InCrI6 in No. 5; r²SCAN+U+rVV10 shifted to the HSE06 gap; computed onset above band gap 0.12 eV; onset of direct absorption at 10 per μm 2.34 eV; direct absorption at 589 nm 0.00 per μm; efficiency of an ideal solar cell 0.5 μm thick by direct absorption 17.5 %
PtGeTe in No. 29; r²SCAN shifted to the HSE06 gap; computed onset above band gap 0.57 eV; onset of direct absorption at 10 per μm 1.26 eV; direct absorption at 589 nm 52 per μm; efficiency of an ideal solar cell 0.5 μm thick by direct absorption 4.6 %